1. reaction Mo(N(CH3)2)4* + H* → Mo(N(CH3)2)3* + HN(CH3)2* on Mo(110): rev-vdW-DF2 (remark: this method puts whole depositions too far uphill) ΔE_r (each adsorbed species calculated separately) -0.80 eV
2. polar orthorhombic (Pca21) Hf0.5Zr0.5O2 with Lu on 6.25% of the cation sites and compensating vacancies on 1.56% of the O sites, (111) film at 0% biaxial strain, one quasi-random Hf15Zr15Lu2O63 cell: DFT-LDA (remark: not checked against measurements) ⟨ε^S⟩, static relative permittivity 22.6, low-frequency dielectric constant along the growth direction at constant strain 22.3, average ion-clamped dielectric constant ε_∞ 5.25, static dielectric constant for E ∥ a (long axis), clamped cell 19.8, ε_22^S (static) 24.2, ε_cc(0) at fixed strain, c being the polar axis 23.7
3. α-quartz SiO2(0001) with 9.7 F per nm², recoil ejection of SiF2 from the surface, entire SiF₂ fragment knocked perpendicularly away from the surface, initially held by 2 Si–O bonds with its Si atom 1.29 Å lower than the highest atom, lateral cell area 1.44 nm², 0 K: r²SCAN molecular dynamics (remark: not checked against measurements; may be off, as the trajectory didn't conserve energy well; the threshold for a recoil of one of its atoms alone could be quite different) threshold recoil energy (at which the Si leaves as SiF2O) 17.4 eV
4. wurtzite zinc oxide, Sb_Zn, charge +1, atom: O with 1 Sb at 2.04 Å and 3 Zn at 2.08 to 2.09 Å, 2.0 Å from the defect: HSE06 ΔSCF on r²SCAN geometries (remark: such values missed their lab check) E_B(O 1s) − E_B(O 1s, perfect crystal) 1.11 eV